Calculated properties

r2SCAN on r2SCAN+rVV10 geometries predicts that a surface Hf atom (bonded to 5 O and F, and to O of the adsorbate; 3.3 Å below the adsorbate-free surface's top heavy atom) beside reacted HCOOH (split into CHO2 (on Hf) and H (on O)) on HfO2 (amorphous, 6.7 surface F per nm²) (at a coverage of 0.84/nm²) (remark: one small patch, and a learned potential made the glass; the surface is metastable, as it has a lower form; other products may be lower) has a Bader charge of Hf (ground state) of 2.69 e and a Bader charge of Hf (with the core hole, counting its charge) of 2.83 e.